DFT results

amorphous InGaZnO4 of low density (5.53 g/cm³), O atom (of a hydroxyl; neighbours Ga at 1.88 Å (which has 4 O), In at 2.18 Å (5 O); H at 0.988 Å; 0.99 Å from the defect) at interstitial H (charge +1; as a hydroxyl; nearest metals Ga at 2.3 Å, In at 2.8 Å, In at 2.9 Å, In at 3.2 Å and In at 3.3 Å) / LAK with a full core hole on r2SCAN geometries (remark: such values missed their lab check; a learned potential made the glass) / oxygen K-edge absorption threshold shift ΔE relative to the same atom in the absence of the defect: 1.91 eV / ΔE_centroid (O K-edge XAS, relative to the same atom without the defect): 0.97 eV